Simulation summary

With optB86b-vdW, we obtain for C1 Nb2 Si1 (No. 166) an electronic DOS in a window of about ±0.2 eV centered on the Fermi energy of 0.674 states/eV per atom and an average band velocity magnitude at E_F of 4.888 10⁵ m/s.
With DFT (PBEsol), we obtain for Cu1 W1 (No. 123) an electronic DOS in a window of about ±0.2 eV centered on the Fermi energy of 0.787 states/eV per atom and an average band velocity magnitude at E_F of 5.015 10⁵ m/s.